## (11-20)-oriented Ge2SbV surface [R3m], 3.6 Å slab
DFT-PBE results
calculated Eg: 0.31 eV

## Ba2O6TaTi [P4/mmm]
DFT-r2SCAN results
calculated Eg: 0.00 eV